Calculated properties

At the r²SCAN+rVV10 level, Pm-3m BaMoO3(110) on Fm-3m Li3Sb(110) (remark: this method failed a lab check: work of separation) shows a W_sep of 1.34 J/m².

According to HSE06 with r²SCAN's spin-orbit shift, 1L-PtSTe/1L-MoSSe has a calculated bandgap of the bottom layer of 1.94 eV and a calculated bandgap of the top layer of 1.23 eV.

At the r²SCAN+rVV10 with HSE06 band edges level, a film of LiCl(100) on Sr3SiO(010) shows a band offset VBM(film) − VBM(substrate) of -6.11 eV and a band offset CBM(film) − CBM(substrate) of 1.10 eV.

At the r²SCAN+rVV10 level, a NaBr(100)/InGaSb2(001) [zincblende (100)] junction shows a W_sep of 0.243 J/m², a d_min (film–substrate) of 3.13 Å and an interfacial dipole of -0.574 eV.